{"compound": "monoclinic InGaZnO4", "space_group": "P2/m, #10", "system": "F_{i}, Ga and Zn ordered in rows, charge 0, spin 1/2, about Cs symmetry, nucleus: Ga with 4 O at 1.81 to 1.86 Å, 1.81 Å from the atom with the most spin", "method": "DD-PBE0 on HSE06 geometries", "⁶⁹Ga quadrupolar coupling constant CQ [MHz]": 17.5, "Voronoi spin population of the atom [electrons]": -0.009}
{"compound": "clean Ru(0001) surface", "system": "reaction CH3O3S* → CH3* + O3S* at a full inhibitor layer of methanesulfonic acid (bound by MeSO3H → CH3SO3* + ½ H2; 5.7 per nm²), lateral cell area: 1.57 nm²", "method": "optB88-vdW//r2SCAN+rVV10", "remark": "r2SCAN+rVV10 missed its lab check on layers' densities and losses", "activation energy [eV]": 1.26}
{"compound": "interstitial H near the interface of amorphous Hf0.5Zr0.5O2 on amorphous SiO2", "system": "0.1 Å into the amorphous Hf0.5Zr0.5O2 from interface 1, bonded to 1 O at charge +1, bonded to 1 Hf at charge -1", "method": "r²SCAN", "remark": "one site in one model; a metastable level in HSE06; includes a wider rearrangement of the stack; not converged with the cell's size; the same calculation in HSE06 missed its lab check", "0/-1 trap level above the valence band edge of amorphous Hf0.5Zr0.5O2 [eV]": 1.08}
{"compound": "wurtzite AlN with In on 25% of the cation sites, with the dopants filling adjacent basal planes in turn", "system": "stress-free, Al36In12N48 cell", "method": "GGA-PBEsol", "remark": "not checked against measurements", "a lattice parameter [Å]": 3.206, "lattice constant c [Å]": 5.230}
{"compound": "w-AlN:Gd with Gd at 33.3% of cation sites", "system": "+2% biaxially strained (0001) film, disorder represented by a single Al32Gd16N48 SQS, concerted polarization flip through the flat-layered hexagonal structure", "method": "HSE06 on r2SCAN+rVV10 geometries", "remark": "4f levels left out", "calculated bandgap energy (at the transition state) [eV]": 2.44}
{"compound": "HfSiO4", "space_group": "I41/amd", "system": "P on Si's site, net spin 1 μB at charge -2 and 0 μB at charge -3", "method": "r²SCAN", "remark": "one charge is never the lowest (negative U); it has rearranged away from the named sites; such values missed their lab check", "energy released on relaxing charge state -2 from the equilibrium geometry of charge state -3 to its own [eV]": 2.07, "energy released on relaxing charge state -3 from the equilibrium geometry of charge state -2 to its own [eV]": 1.77}
{"compound": "one H2O molecule on free-standing pristine monolayer InSe", "method": "RPBE-D3(0) on r2SCAN+rVV10 geometries", "remark": "r2SCAN+rVV10 missed its lab check on the few such cases measured; bonds of the sheet break open; partly strain, at r2SCAN+rVV10's lattice constant", "ETS − E_sheet − E_gas for permeation [eV]": 1.91, "diffusion barrier through the sheet, starting from the physisorption site [eV]": 2.04}
{"compound": "periodic (101) heterostructure of rutile-structured TiO2 and GeO2", "system": "2/1 cation-layer period, stress-free, P21/c symmetry, axes of the parent rutile cell", "method": "GGA-PBEsol", "remark": "the same calculation in PBEsol on the r2SCAN+rVV10 structure missed its lab check", "aa component of the electronic dielectric tensor": 5.85, "ε∞ along b": 6.04, "ε∞ along c": 6.99}
{"compound": "freestanding (111)-oriented HfO2 thin film 5 cation layers thick, cut from the ferroelectric orthorhombic Pca2_1 phase", "system": "polar axis ∥ c, O→N substitution on the (+) face and H⁺ added on the (−) face, 1 each per cell (45 Å²)", "method": "PBEsol on r2SCAN+rVV10 geometries", "remark": "not checked against measurements", "surface energy γ (mean of both faces, relative to the crystal and free NH3 and H2O at 0 K) [J/m2]": 1.50, "relative energy (references: monoclinic P21/c bulk, free NH3 and free H2O, 0 K) [meV per cation]": 481.6, "bulk energy of the parent phase with respect to monoclinic P21/c bulk [meV per cation]": 60.0, "reaction energy per pair of surface charges added to the bare film, consuming NH3 and releasing H2O (negative = favorable) [eV]": 0.459}
{"compound": "otherwise H-passivated Si(001)-(2×1) surface", "system": "band of the wag of GeH2 bonded to two Si (mixed with the twist of GeH2 bonded to two Si; one mode per cell) at the reacting site before the step Cl* + H* → HCl(g) (with both atoms from the first of two neighbouring top atoms that aren't dimerised (SiH-Cl and GeH-H); each site atom also has an outer H), lateral cell size 2.4 nm²", "method": "GGA-PBEsol", "remark": "not checked against measurements", "infrared intensity per cell for polarization perpendicular to the surface [km/mol]": 0.0}
{"compound": "hydroxylated (0001) surface of α-quartz SiO2 with 9.7 geminal silanol groups nm⁻²", "system": "etch step (*O)SiF3 + HF(g) → *OH + SiF4(g) (HF breaking the last Si-O back bond, with a neighbouring group of the surface as the proton's relay; once the site has reacted with 1 HF), lateral cell area of 1.44 nm²", "method": "ωB97M-V//r2SCAN+rVV10", "remark": "not checked against measurements", "pre-reaction adsorption energy, negative for a bound state [eV]": -0.50, "reaction energy from the separated reactants to the separated products [eV]": -0.17, "ΔE_rxn (separated reactants → adsorbed products, before desorption) [eV]": -0.58, "E_des of the gaseous product [eV]": 0.41}
{"compound": "fluorinated α-Al2O3(0001) with 15.3 F/nm²", "system": "ligand transfer F* + AlCl(CH3)2 → Cl* + AlF(CH3)2, which hands Cl to a top Al atom (originally bonded to 3 O and 3 F; already with 2 Cl in place of as many F), lateral cell area of 1.37 nm²", "method": "HSE06-D3(BJ)//r2SCAN+rVV10", "remark": "r2SCAN+rVV10 missed its lab check on barriers; a lower path may exist; a surface atom is also pulled from its site", "ΔE‡ relative to the adsorbed state [eV]": 1.62, "energy of the TS referenced to the separated reactants [eV]": 1.10, "reverse barrier from an intermediate [eV]": 1.30}